{"formula": "amorphous In-Ga-Zn oxide (In:Ga:Zn = 3:1:2)", "case": "Zn atom (bonded to 4 O; 2.48 Å from the defect) at interstitial H (charge -1; as a hydroxyl; nearest metals Zn at 2.3 Å, Zn at 2.5 Å, In at 2.6 Å, In at 2.6 Å and In at 2.9 Å)", "xc": "r²SCAN", "remark": "such values missed their lab check; a learned potential made the glass; it may ionize in a larger cell; metals trap two of the electrons, and in HSE06 such forms are almost never as stable as charge +1", "C_Q (e²qQ/h) of ⁶⁷Zn [MHz]": -18.5, "EFG asymmetry parameter η": 0.13}
{"formula": "gas-phase reaction InCl2(OH) → InCl2 + OH", "xc": "a collision-limit estimate on ωB97M-V//PBE0-D3(BJ)", "remark": "not checked against measurements", "log10 of the upper limit to the high-pressure-limit rate constant (s⁻¹) at 200 °C": -20.2, "log10 of the upper limit to the high-pressure-limit rate constant (s⁻¹) at 300 °C": -13.6, "log10 of the upper limit to the high-pressure-limit rate constant (s⁻¹) at 400 °C": -9.0}
{"formula": "amorphous-phase InGaZnO₄", "case": "O atom (bonded to 1 Ga and 2 Zn; 2.58 Å from the defect) at interstitial H (charge -1; as H on metal; nearest metals Ga at 1.7 Å, Zn at 1.7 Å, Zn at 2.8 Å, Ga at 3.1 Å and Zn at 3.2 Å)", "xc": "LAK on r²SCAN geometries", "remark": "such values missed their lab check; a learned potential made the glass; usually not the lowest form at this charge", "oxygen-17 quadrupolar coupling C_Q [MHz]": -4.32}
{"formula": "Mo(N(CH₃)₂)4* on Si-terminated Mo₃Si(110)", "xc": "optB88-vdW//rev-vdW-DF2", "remark": "the same calculation in rev-vdW-DF2 missed its lab check on binding energies; an adsorbed state has a lower form, perhaps behind a barrier", "adsorption Gibbs free energy ΔG_ads(T, p) at T = 200 °C and p = 10 Pa, harmonic approximation [eV]": 0.02, "adsorption Gibbs free energy ΔG_ads(T, p) at T = 300 °C and p = 10 Pa, harmonic approximation [eV]": 0.29, "adsorption Gibbs free energy ΔG_ads(T, p) at T = 400 °C and p = 10 Pa, harmonic approximation [eV]": 0.57}
{"formula": "Co (cobalt metal)", "sg": "P6₃/mmc", "case": "free-standing wire, 0.61 nm across and running along [21̄1̄0],, 7 atoms per repeat", "xc": "GGA-PBEsol", "remark": "not checked against measurements", "per-atom excess energy E_exc vs. bulk (0 K) [eV atom⁻¹]": 1.297, "excess energy per unit nominal surface area at 0 K [J/m²]": 3.08}
{"formula": "the reaction CCN* → CN* + C* on Ru/Si-terminated CsCl-type RuSi(110)", "xc": "rev-vdW-DF2", "dTS(C–C) of the breaking bond [angstrom]": 2.05, "magnitude of the imaginary vibrational wavenumber at the saddle point, slab kept rigid [1/cm]": 158, "Q_ads^TS (Bader, net) [e]": -1.47, "zero-point energy contribution to the forward activation barrier [eV]": -0.06}
{"formula": "gas-phase dissociation 1-C6H12⁺ → CH2CHCH2CH2CH2 + CH3⁺", "case": "parent molecule: 1-hexene", "xc": "ωB97M-V//ωB97X-D3(BJ)", "remark": "not checked against measurements", "dissociation energy (T = 0 K) [eV]": 4.37}
{"formula": "an isolated pair of neutral Li and Y atoms", "case": "lowest electronic state found, spin-unrestricted", "xc": "scalar-relativistic r²SCAN", "N↑ − N↓ at 0.8 Å separation": 2, "N↑ − N↓ at 0.9 Å separation": 2, "N↑ − N↓ at 1 Å separation": 2, "N↑ − N↓ at 1.1 Å separation": 2, "N↑ − N↓ at 1.2 Å separation": 2, "N↑ − N↓ at 1.3 Å separation": 2}